We ran rev-vdW-DF2 on the elementary step Ru(CO)* + * → Ru* + CO* on Ru(10-11) and found that its ruthenium-carbon distance in the activated complex (bond being broken) is 2.91 Å, its ν‡ (magnitude of the imaginary frequency, fixed slab) is 76 cm-1, its net Bader charge of the adsorbate at the transition state is -0.31 e and its ZPVE correction to the forward barrier height is 0.01 eV.